First-principles data

* amorphous oxide of Ga and Zn in the atomic ratio 2:1, Ga atom (bonded to 5 O at 1.84 to 2.07 Å), defect-free, quenched sample 8: HSE06 on r2SCAN geometries (remark: such values missed their lab check; a learned potential made the glass) quadrupole coupling C_Q of ⁷¹Ga -8.3 MHz
* amorphous In-Ga-Zn-O (In:Ga:Zn = 1:4:1), Ga atom (bonded to 5 O; 3.92 Å from the defect) at an O vacancy (charge 0; the missing O was bonded to 1 In, 2 Ga and 1 Zn; nearest metals Ga at 1.5 Å, Zn at 1.7 Å, Ga at 2.3 Å, In at 2.3 Å and Ga at 3.5 Å): r2SCAN meta-GGA (remark: such values missed their lab check; a learned potential made the glass) quadrupole coupling C_Q of ⁷¹Ga 15.0 MHz, field-gradient asymmetry η 0.26